PBEsol predicts that HfO<sub>2</sub> in the orthorhombic Pbcn structure with 3.12% Sr and 3.12% Mo substitution on the cation sublattice (zero stress, one Hf<sub>30</sub>SrMoO<sub>64</sub> special quasirandom structure (SQS)) (remark: not checked against measurements) has an energy relative to the polar Pca21 phase of 45.2 meV per formula unit.